First-principles data

[r²SCAN] TlHgO(PO4) in C2/c: energy above hull = 7 meV/atom, cohesive energy = 3.94 eV/atom, density = 7.73 g/cm³, formation energy with spin-orbit coupling = -1.410 eV/atom